At the r²SCAN+rVV10 level, the reaction [C2H5O]* + Hf(MeCp)2Me(OMe) → Me* + [C2H5O]Hf(MeCp)2(OMe) (Hf(MeCp)2Me(OMe) = methoxo(methyl)bis(methylcyclopentadienyl)hafnium) at a full inhibitor layer of ethanol (bound by EtOH → C2H5O* + ½ H2; 4.7 per nm²) on bare copper(111) (supercell area of 1.48 nm²) (remark: an unconfirmed saddle) shows a QTAIM charge of the reacting Cu atom at the transition state of 0.25 e, a QTAIM charge of the reacting O atom at the transition state of -1.17 e, a QTAIM charge of the reacting Hf atom at the transition state of 2.34 e and a QTAIM charge of the reacting C atom at the transition state of -0.40 e.